At the r2SCAN on PBEsol geometries level, randomly distributed Zr_Al substitutional defects in CuAl2 in I4/mcm (11.9 defects per 100 lattice sites, i.e. 18% of the Al sublattice) (remark: many defects may have changed form on relaxing) shows an electronic density of states at the Fermi energy, N(EF) of 0.38 states/(eV atom).